Calculations on the interstitial-substitutional C-F pair (F on the Cu site) in cubic Cu (Fm-3m) (supercell: 108 sites, separation: 2.61 Å, shared host neighbors: none, Cu neighbors of C: 5) with PBEsol on rescaled r2SCAN geometries (remark: not checked against measurements) yield a binding energy (positive if they attract) of -0.001 eV.